First-principles data

Calculations on FeNb2Se6 (C2/m, monoclinic) with r2SCAN+rVV10 yield an elastic constant (C44) of 13.4 GPa, an elastic constant (C55) of 13.1 GPa, an elastic constant (C66) of 10.1 GPa, an elastic constant (C15) of 2.9 GPa, an elastic constant (C25) of 3.0 GPa and an elastic constant (C35) of 11.7 GPa.
Calculations on FeNi2Cu (P4/mmm) with r2SCAN yield a permittivity at 633 nm (ε1) of -6.4 and a permittivity at 633 nm (ε2) of 24.
Calculations on Ni9GaGe2 (P4/mmm) with r2SCAN yield a bulk modulus of 211 GPa.
Calculations on CaLa2O4 (Fd-3m, cubic) with r2SCAN yield a bulk over shear modulus of 2.59, a longitudinal sound speed of 5.46 km/s, a transverse sound speed of 2.76 km/s, a mean sound speed of 3.09 km/s, a Debye temperature of 347 K and a minimum lattice thermal conductivity of 0.87 W/(m K).
Calculations on chromium(III) carbodiimide (Cr2(CN2)3) (R-3c, rhombohedral) with r2SCAN + SOC yield an orbital moments (spins along c, Cr) of -0.023 μB and an orbital moments (spins along a, Cr) of -0.024 μB.
Calculations on K2Na2Eu4Ta2O13 (C2/c, monoclinic) with HSE06 yield a calculated band gap of 3.24 eV.
With r2SCAN, we obtain for Ag4AuZn5 (P4/mmm, tetragonal) a plasma frequency of 8.75 eV, a rms Fermi velocity of 13.9 ×10⁵ m/s, a resistivity times mean free path of 9.17 ×10⁻¹⁶ Ω m², a lowest plasma frequency of 8.48 eV, a highest plasma frequency of 8.89 eV and a resistivity times mean free path along best axis of 8.76 ×10⁻¹⁶ Ω m².
With HSE06, we obtain for Ca2LaUO6 (Pc, monoclinic) a sizes of the largest moments within atomic spheres (U) of 0.86 μB.
Calculations on BaYFe2O5 (P4/mmm, tetragonal) with r2SCAN+U yield a largest spin moment within a sphere of 3.67 μB.
With r2SCAN, we obtain for PdPt14Sb (Cmmm) a calculated band gap with spin-orbit coupling of 0.00 eV.
Calculations on LaNiP2 (I-4m2, tetragonal) with r2SCAN yield a plasma frequency of 4.03 eV, a rms Fermi velocity of 5.22 ×10⁵ m/s, a resistivity times mean free path of 16.0 ×10⁻¹⁶ Ω m², a lowest plasma frequency of 3.82 eV, a highest plasma frequency of 4.41 eV and a resistivity times mean free path along best axis of 13.1 ×10⁻¹⁶ Ω m².
Calculations on CsLiCdBr4 (P21/m, monoclinic) with r2SCAN + SOC yield a valence spin splitting of 0.00 meV, a valence spin splitting coefficient α of 0.00 eV Å, a conduction spin splitting of 0.00 meV and a conduction spin splitting coefficient α of 0.00 eV Å.
With r2SCAN+rVV10, we obtain for NaLi2Tl3Br6 (C2/m, monoclinic) an electrons per atom (filled shells, Tl 6s) of 1.9, a band centre from the valence band top (filled shells, Tl 6s) of -3.91 eV, an electrons per atom (filled shells, Tl 6p) of 0.9, an electrons per atom (filled shells, Br 4p) of 5.5 and a band centre from the valence band top (filled shells, Br 4p) of -1.99 eV.
Calculations on Cs2KF3 (Immm, orthorhombic) with r2SCAN yield a nearest neighbours (K–F) of 2.71 Å and a nearest neighbours (Cs–F) of 2.91 Å.
Calculations on Sc4AlC2Bi (P-6m2, hexagonal) with r2SCAN yield a states at the Fermi level of 0.33 per eV per atom.
Calculations on Ir2ZrIn (Pmmm, orthorhombic) with r2SCAN yield a resistivity times mean free path along worst axis of 76.7 ×10⁻¹⁶ Ω m².